DFT results

With HISS, we obtain for a Ga-site vacancy close to the Al2O3/In0.5Ga0.5As(001) interface (As-terminated substrate) (8.4 Å into the In0.5Ga0.5As from interface 2, the lower As-terminated (001) face of In0.5Ga0.5As against Al2O3, at a site bonded to 4 As) (remark: one site in one model; a metastable level in HSE06; the same calculation in HSE06 missed its lab check) a -1/-2 trap level above the In0.5Ga0.5As valence band edge of 0.40 eV and a -2/-3 trap level above the In0.5Ga0.5As valence band edge of 0.72 eV.